First-principles data

r²SCAN predicts that a defect pair of a Se-on-As substitution and H in an interstitial position in GaAs (charge 0, C3v symmetry) has a d(H–Ga) at the defect (64-atom host supercell, 1 k-point) of 1.610 Å and a total spin moment m_spin of 0 μ_B.